GaTe monolayer in contact with Nb2CS2
functional: r2SCAN+rVV10 with HSE06 band edges
remark: this method failed a lab check: a barrier's change between two contacts, against spectra
electron Schottky barrier: 1.776 eV
hole Schottky barrier: 0.346 eV

V deposited on F-terminated diamond(110)
functional: DFT (r2SCAN)
areal energy density of the interface: -2.04 J/m2

rhombohedral TlBiS2(10-14)/cubic BaZrO3(100) stack
functional: r2SCAN+rVV10 with HSE06 band edges
ΔE_v (film relative to the substrate): 2.18 eV

PtSn deposited on AlAs(001)
functional: DFT (r2SCAN)
areal energy density of the interface: 0.69 J/m2

In(101) deposited on β-gallia-type Al2O3(100)
functional: r2SCAN+rVV10
remark: this method failed a lab check: a work of adhesion's change between two substrates
W_sep: 0.38 J/m2
W_ad (capped at 2γ_metal): 0.38 J/m2
Young–Dupré contact angle: 106 °
experiment: In on Al2O3: work of adhesion 0.245 J/m² (liquid metal, at metal's melting point)

film of tetragonal CuAl2(110) on rhombohedral CaSnO3(0001)
functional: r2SCAN+rVV10
remark: this method failed a lab check: work of separation
W_sep: 0.92 J/m2

substitutional S on the Si site at the PtSi(110)/Si(111) interface, at a coverage of 1.3 × 10¹⁴ atoms cm⁻²
functional: DFT (r2SCAN)
remark: another sort of site lies lower; an idealized interface; this method failed its lab check
energy of an interstitial in bulk Si relative to the main interface site: 2.20 eV
substitutional impurity energy in the bulk of the silicon, referenced to the principal interfacial site: 2.13 eV
energy for Si-site substitution in the sixth atomic plane of Si with respect to the main interfacial site: 2.09 eV
energy for Si-site substitution in the third atomic layer of Si with respect to the main interfacial site: 1.92 eV
energy at the substitutional site in the second Si atomic layer relative to the main interface site: 0.77 eV
energy difference ΔE for Si-site substitution in the first Si atomic layer, measured from the main interface site: 0.90 eV

a-Ti0.6Be0.4O1.37N0.15 on GaN
functional: r2SCAN with hybrid band edges
remark: a learned potential made the glass
ΔE_v (semiconductor relative to the insulator): 0.594 eV

cubic AlAs(111)A/cubic GaAs(111)B stack, lattice match 3
functional: hybrid DFT (HSE06)
remark: not checked against measurements
ΔE_v (film relative to the substrate): -0.57 eV
ΔE_c (film relative to the substrate): 0.07 eV
experiment: the interface of AlAs with GaAs: valence band offset 0.4 eV (in size, film, (110) face, GaAs grown on AlAs, MBE at 580 C); the interface of GaAs with AlAs: conduction band offset 0.29 eV (AlAs's edge is the higher, 300 K)

Fm-3m Pd(111) on Pm-3m VIr3(111)
functional: r2SCAN+rVV10
W_sep: 4.74 J/m2
shortest nearest-neighbour distance across the interface: 2.69 Å
contact potential difference: -0.10 eV

junction between CdSe0.4375S0.5625 and Ga0.75In0.25Sb on a (110) GaSb substrate
functional: HSE06 + spin-orbit coupling
ΔE_v (first layer relative to the second layer): -1.754 eV
theoretical bandgap of the first layer: 1.557 eV
theoretical bandgap of the second layer: 0.428 eV

Os3Ta in contact with a-Al2O3
functional: DFT (r2SCAN)
remark: a learned potential made the glass
separated-electrode WF: 4.328 eV
work of adhesion W_ad for rigid separation: 2.579 J/m2